Calculated properties

non-crystalline InGaZnO4 formed by cooling at 3 kelvin per picosecond, O atom (bonded to 1 In, 1 Ga and 1 Zn; 2.68 Å from the defect) at an O vacancy holding two H (charge 0; as two H on metals; the missing O was bonded to 3 In and 1 Zn; nearest metals Zn at 1.9 Å, In at 2.2 Å, In at 2.2 Å, In at 2.3 Å and Ga at 3.1 Å) | HSE06 on r²SCAN geometries (remark: such values missed their lab check; a learned potential made the glass) | NQCC C_Q for ¹⁷O: 5.11 MHz